Formula & System & Theory & Remark & Result \\
\hline
WS$_{2}$ (3 layers, stacked AbA BcB CaC) & sites lettered from the bottom, anions in capitals & optB86b-vdW & not checked against measurements & lattice parameter fixed to that of the isolated monolayer 3.168 Å; binding energy per interface between layers 24.99 meV/Å²; potential step ΔV (upper minus lower vacuum) -114.3 mV; out-of-plane 2D polarization (positive upward) -1.012 pC/m \\
5-layer stack of BN in Ab Bc Ca Bc Cb stacking & sites lettered from the bottom, anions in capitals & optB86b-vdW & not checked against measurements & lattice parameter fixed to that of the isolated monolayer 2.510 Å; binding energy per interface between layers 25.49 meV/Å²; potential step ΔV (upper minus lower vacuum) 141.9 mV; out-of-plane 2D polarization (positive upward) 1.256 pC/m \\
stack of α-In2Se3 (fourfold side down), α-In2Se3 (fourfold side up) and α-In2Se3 (fourfold side down) (bottom to top) in AbBcA BaCcB CaAbC stacking & sites lettered from the bottom, anions in capitals & optB86b-vdW & not checked against measurements & lattice parameter fixed to that of the isolated monolayer 4.047 Å; binding energy per interface between layers 19.45 meV/Å²; potential step ΔV (upper minus lower vacuum) -1156.5 mV; out-of-plane 2D polarization (positive upward) -10.24 pC/m \\
a 5-layer stack of WSe2 in AbA BaB AcA CbC BcB stacking & sites lettered from the bottom, anions in capitals & LDA & not checked against measurements & lattice parameter fixed to that of the isolated monolayer 3.252 Å; potential step ΔV (upper minus lower vacuum) -130.7 mV; out-of-plane 2D polarization (positive upward) -1.157 pC/m \\
a 5-layer stack of MoS2 in AbA BcB CaC AcA CbC stacking & sites lettered from the bottom, anions in capitals & rev-vdW-DF2 & not checked against measurements & lattice parameter fixed to that of the isolated monolayer 3.163 Å; binding energy per interface between layers 22.69 meV/Å²; potential step ΔV (upper minus lower vacuum) -189.1 mV; out-of-plane 2D polarization (positive upward) -1.674 pC/m \\